First-principles data

V2Ir2GeSi in Pm | DFT-r2SCAN | electrons per atom (filled shells, Ge 4p): 3.1 | band centre from the valence band top (filled shells, Ge 4p): -3.36 eV | electrons per atom (filled shells, Si 3p): 3.0 | band centre from the valence band top (filled shells, Si 3p): -3.39 eV
LaZrPd4Al2 in P-6m2 | DFT-r2SCAN | electrons per atom (filled shells, La 5d): 2.0 | band centre from the Fermi level (filled shells, La 5d): -2.42 eV | electrons per atom (filled shells, La 4f): 0.2 | band centre from the Fermi level (filled shells, La 4f): -2.31 eV | electrons per atom (filled shells, Zr 4d): 2.8 | band centre from the Fermi level (filled shells, Zr 4d): -2.61 eV
Pd5Pt4In4 in I4/m | DFT-r2SCAN | electrons per atom (filled shells, Pd 4d): 9.4 | band centre from the Fermi level (filled shells, Pd 4d): -2.88 eV | electrons per atom (filled shells, Pt 5d): 9.1 | band centre from the Fermi level (filled shells, Pt 5d): -3.10 eV | electrons per atom (filled shells, In 5s): 1.1 | band centre from the Fermi level (filled shells, In 5s): -6.64 eV
SrAlTcO5 in C2/c | DFT-r2SCAN | electrons per atom (filled shells, Al 3p): 0.7 | band centre from the valence band top (filled shells, Al 3p): -4.44 eV | electrons per atom (filled shells, Tc 4d): 4.5 | band centre from the valence band top (filled shells, Tc 4d): -4.53 eV | electrons per atom (filled shells, O 2p): 5.1 | band centre from the valence band top (filled shells, O 2p): -3.73 eV